Simulation summary

Compound  Symmetry  Case  Functional  Work function φ [eV]
monoclinic Sr-Ag-In compound Sr₂Ag₂In (100) surface  No. 15  10.3 Å thick film  DFT-PBEsol  2.6
Ir₂NiGe₄ (iridium nickel germanide)  -  (001) thin film, ca. 11 Å thick, in the ordered crystal's own setting, outermost Ir sites occupied by Ru  HISS  4.3